First-principles data

Crystal; Symmetry; Method; Result
Ca3ReH7; P63/mmc; DFT-r2SCAN; "in-plane electron effective mass m*ab 1.2 m_e; electron effective mass along c 0.76 m_e"
ZnCaRb2As2; Ibam; r2SCAN+rVV10; "electron effective mass along c 0.18 m_e; a-axis electron effective mass 0.21 m_e; electron effective mass me* along the b direction 0.22 m_e"